Computed values

DFT (PBEsol) run on Zr₃Ti₂NbN₆ in P3m1 finished: ΔHf = -1.8 eV per atom
HISS run on Pd₃Au₃Ag₃InSn₅ in R3 finished: calculated energy gap = 0.0 eV